First-principles data

At the r2SCAN+rVV10 level, a single Mo adatom on Al(111) with Ti in a quarter of its top layer (remark: not checked against measurements; the added element's arrangement is assumed) shows a hopping diffusion barrier in the easiest direction of 0.385 eV.